Within r2SCAN meta-GGA, tetragonal CsSrAs (space group P4/nmm) is found to have an energy of formation of -1.01 eV per atom.
trigonal CaMgFeAs2 (space group P3m1) was studied in r2SCAN meta-GGA, where its net moment equals 0.00 μB per atom.
tetragonal Mn5Ir2PtTe2 (space group P4/nmm) (transition: Néel) was studied in PBE force theorem, where its Curie-Weiss temperature by the force theorem equals -1382 K, its magnon bandwidth by the force theorem equals 198 meV and its magnon speed by the force theorem equals 34.5 km/s.
Within r2SCAN meta-GGA, tetragonal NaMn2GaO4 (space group I-42m) is found to have a largest atomic moment of 3.94 μB, a magnetisation of 0.00 T and a lead of parallel spins over the best other order of -113 meV per magnetic atom.
Within r2SCAN meta-GGA, tetragonal SrSi(BO3)2 (space group I-42d) is found to have an energy of formation of -2.89 eV per atom.
Within r2SCAN+U, Mn2OCl4 (space group I41/amd) is found to have a density of 2.93 g/cm³, an energy above competing phases of 239 meV/atom and a states at Fermi level of 0.18 per eV per atom.
Within r2SCAN meta-GGA, tetragonal Li2SrF4 (space group I422) is found to have an energy of formation of -3.50 eV per atom.
trigonal Mn6NiZnSn (space group P3m1) was studied in r2SCAN meta-GGA, where its largest atomic moment equals 3.81 μB, its magnetisation equals 0.00 T, its size of the spin polarisation at Fermi level equals 0.0 % and its lead of parallel spins over the best other order equals -103 meV per magnetic atom.
Within r2SCAN+U, rhombohedral Cr3MoO6 (space group R-3) is found to have a net moment of 0.00 μB per atom.
Fe2Sc3F15 (space group P4/mmm) was studied in r2SCAN+U, where its net moment equals 0.00 μB per atom.
tetragonal MnCoB (space group P4/mbm) was studied in r2SCAN meta-GGA, where its density equals 7.33 g/cm³, its energy above competing phases equals 121 meV/atom, its cohesive energy equals 4.97 eV/atom and its states at Fermi level equals 0.38 per eV per atom.
hexagonal CaZnOSe (space group P6_3mc) was studied in HSE06 hybrid DFT, where its calculated band gap equals 3.24 eV.
tetragonal BaSr2SiO5 (space group I4/mcm) was studied in HSE06 hybrid DFT, where its calculated band gap equals 5.43 eV.
Within r2SCAN meta-GGA, tetragonal Mn3SiH (space group P4mm) is found to have a net moment of 0.00 μB per atom.
Within r2SCAN meta-GGA, hexagonal YZnPO (space group P6_3mc) is found to have a density of 5.06 g/cm³, an energy above competing phases of 14 meV/atom and a cohesive energy of 5.02 eV/atom.
trigonal K6MoPO6F5 (space group P3m1) was studied in r2SCAN meta-GGA, where its energy of formation equals -2.65 eV per atom.
Within r2SCAN+U, rhombohedral CrVO3 (space group R-3) is found to have a calculated least direct gap of 1.25 eV.
Within r2SCAN meta-GGA, tetragonal Ba2MgO2Cl2 (space group I4/mmm) is found to have a density of 4.67 g/cm³, an energy above competing phases of 52 meV/atom and a cohesive energy of 4.90 eV/atom.
tetragonal Mg2NiCo2Se5 (space group P-4m2) was studied in r2SCAN meta-GGA, where its volume equals 22.8 Å³ per atom.
Within r2SCAN meta-GGA, tetragonal Fe5Co4Rh (space group P4/mmm) is found to have an energy of formation of -0.21 eV per atom.
Within r2SCAN meta-GGA, rock salt thorium monophosphide is found to have an energy of formation of -1.74 eV per atom. Experiment gives it a formation enthalpy of -83.2 kcal/mol (single crystal, 298 K).
tetragonal ordered Sr0.5Ca0.5F2 (space group I4_1/amd) was studied in r2SCAN meta-GGA, where its density equals 3.82 g/cm³ and its cohesive energy equals 5.46 eV/atom.
tetragonal MnCo4SiB2 (space group I4/mcm) was studied in r2SCAN meta-GGA, where its strain at the best match to Si(001) that keeps its symmetry equals 2.1 %, its smallest cell that fits Si(001) within 2% equals 222 Å², its strain at the best simple match to Si(001) that keeps its symmetry equals 2.1 % and its strain at the best simple match to Si(001) equals 2.1 %.
Within r2SCAN meta-GGA, MnCo4Be (space group P4/nmm) is found to have a largest atomic moment of 2.80 μB, a magnetisation of 1.68 T, a size of the spin polarisation at Fermi level of 35 % and a lead of parallel spins over the best other order of 99 meV per magnetic atom.
cubic Co3Al (space group Fm-3m) was studied in r2SCAN meta-GGA, where its net moment equals 1.22 μB per atom.
Within HSE06 hybrid DFT, cubic barium zinc tungstate (space group Fm-3m) is found to have a calculated band gap of 4.51 eV.
Within r2SCAN meta-GGA, orthorhombic manganese phosphide (space group Pnma) is found to have an energy of formation of -0.56 eV per atom. In the lab, it shows a formation enthalpy of -27 kcal/mol, or -0.585 eV/atom (298 K).
Within r2SCAN meta-GGA, tetragonal CrNi3Cu2Al4 (space group P4/mmm) is found to have a volume of 12.3 Å³ per atom.
Within r2SCAN meta-GGA, trigonal La2Co15Br2 (space group P-3) (remark: the magnetic order is undecided) is found to have a net moment of 1.37 μB per atom.
B1 lithium chloride was studied in r2SCAN meta-GGA, where its oxidation limit against Li equals 4.14 V, its reduction limit against Li equals 0.00 V, its capacity for Li of the first step of oxidation equals 632 mAh/g and its capacity for Li of the first step of reduction equals 0 mAh/g.
MnPdTe (space group F-43m) was studied in r2SCAN meta-GGA, where its calculated band gap equals 0.00 eV.
Within r2SCAN meta-GGA, rhombohedral Ce4Fe3B6 (space group R-3m) is found to have an energy of formation of -0.37 eV per atom.